First-principles data

Q: What does RPBE give for Cu substituting for Al at the Σ9 (221)[1-10] symmetric tilt grain boundary in CsCl-type NiAl (1.35 solute atoms per nm²) (remark: not checked against measurements; a lower structure may exist)?
A: The energy of segregation from the same kind of site in bulk NiAl to the most stable site (negative if bound) is -0.11 eV.